amorphous phase of In-Ga-Zn-O with 1:1:2 cation stoichiometry, Ga atom (bonded to 4 O; 3.04 Å from the defect) at an O vacancy (charge +2; the missing O was bonded to 1 Ga and 2 Zn; nearest metals Zn at 2.4 Å, Zn at 2.5 Å, Ga at 3.0 Å, Zn at 3.1 Å and Ga at 3.3 Å) | LAK on r2SCAN geometries (remark: such values missed their lab check; a learned potential made the glass; the sign means little, as η is near 1) | ⁷¹Ga QCC (C_Q): 18.0 MHz